{"compound": "pristine Al(110) after an uptake of 4.4 O atoms nm⁻²", "system": "recoil ejection of AlO from the surface, AlO kicked as a unit along the outward surface normal, shared ligands included, 1 Al-Al, 3 Al-O and 1 O-Al surface bonds, Al 0.94 Å below the topmost atom, 0.90 nm² supercell, T = 0 K, one 11.85 eV recoil trajectory, fragment taken as the kicked atoms with whatever ligands clung to them, less any lost", "method": "r2SCAN molecular dynamics", "E_⊥ of the departing fragment at 108.25 fs [eV]": 0.40, "E_⊥ of the departing fragment at 178.38 fs [eV]": 0.05, "E_⊥ of the departing fragment at 206.05 fs [eV]": 1.14, "E_⊥ of the departing fragment at 235.59 fs [eV]": 1.13, "E_⊥ of the departing fragment at 259.22 fs [eV]": 0.26}
{"compound": "surface of amorphous InGaZnO₄, initially bare, where 7.7 O per nm² are each replaced by 2 F", "system": "recoil ejection of InF from the surface, kick along the outward normal to the group InF as a whole with ligands that it shared with its neighbours, which has 2 In-O, 3 In-F and 1 F-Zn bonds to the surface and whose In lies 1.78 Å below the highest atom, 1.16 nm² cell at 0 K, one trajectory after a recoil of 9.486 eV, the departing fragment being the kicked atoms with any ligands that hung on them, less any that have broken away", "method": "r2SCAN molecular dynamics", "remark": "may be off, as the trajectory didn't conserve energy well; a learned potential made the glass", "E_⊥ of the departing fragment at 15.22 fs [eV]": 8.10, "E_⊥ of the departing fragment at 31.8 fs [eV]": 6.20, "E_⊥ of the departing fragment at 48.55 fs [eV]": 4.99, "E_⊥ of the departing fragment at 66.69 fs [eV]": 3.80, "E_⊥ of the departing fragment at 90.94 fs [eV]": 2.42, "E_⊥ of the departing fragment at 121.6 fs [eV]": 1.42}
{"compound": "initially bare Cu(111), then modified (added H: 9.1 per nm²)", "system": "recoil ejection of CuH from the surface, kick along the outward normal to the group CuH as a whole with ligands that it shared with its neighbours, which has 9 Cu-Cu, 1 Cu-H and 2 H-Cu bonds to the surface and whose Cu lies 0.93 Å below the highest atom, 0.66 nm² cell at 0 K, one trajectory after a recoil of 5.359 eV, the departing fragment being the kicked atoms with any ligands that hung on them, less any that have broken away", "method": "r2SCAN molecular dynamics", "E_⊥ of the departing fragment at 13.99 fs [eV]": 4.89, "E_⊥ of the departing fragment at 27.11 fs [eV]": 4.58, "E_⊥ of the departing fragment at 40.23 fs [eV]": 3.94, "E_⊥ of the departing fragment at 55.63 fs [eV]": 2.90, "E_⊥ of the departing fragment at 75.43 fs [eV]": 1.89, "E_⊥ of the departing fragment at 99.63 fs [eV]": 0.96}